When antisite mixing between the sublattices of NbSi2 (P6_222) (LRO parameter 0.76, ordered = 1, random = 0) is calculated with DFT-PBEsol, the typical nearest-neighbour Nb–Nb separation is 3.03 angstrom, the typical nearest-neighbor distance from Nb to Si is 2.59 angstrom and the typical nearest-neighbour Si–Si separation is 2.53 angstrom.